tetragonal EuIrAl3 in I4mm, tetragonal was studied in r²SCAN, where its formation energy equals -0.64 eV/atom.